In the lab, (In0.25Ga0.75)2O3 (alloy) shows a band gap of 4.55 eV (PLD film). A neutral In-on-Ga antisite (site 2 of 3) in InGa3O6 (space group Cm) (30-atom cell) was studied in HSE06@PBE, where its theoretical widest gap near the Fermi level equals 3.582 eV and its theoretical gap between filled and empty levels equals 3.582 eV.